First-principles data

RPBE//rev-vdW-DF2 run on reaction Ru(EtCp)2(g) + 5 H2(g) → Ru(s) + 7 C2H4(g) (remark: this method missed its lab check, putting depositions too far uphill) finished: electronic energy change of the reaction, ΔE = 0.99 eV, free energy change of the reaction at 200 °C, 1 bar of each gas = -0.33 eV, free energy change of the reaction at 300 °C, 1 bar of each gas = -0.71 eV, free energy change of the reaction at 400 °C, 1 bar of each gas = -1.06 eV
r2SCAN run on α-quartz silicon dioxide, N_i, net spin moment: 1 μB for charge 0, 0 μB for charge -1 (remark: such energies were too low in their lab check) finished: vertical transition energy for radiative electron capture, initial charge state 0 = 0.62 eV, vertical absorption energy for exciting an electron from the defect at charge -1 to the conduction band = 4.99 eV, vertical transition energy for radiative hole capture, initial charge state -1 = 1.62 eV, vertical hole photoionization energy of the defect in charge state 0 = 5.99 eV